Ni<sub>4</sub>Sb<sub>4</sub>Ti<sub>2</sub>Zr [No. 121], +4.5% shear strain between [100] and [001] / DD-r2SCANH+SOC / theoretical energy band gap 0.90 eV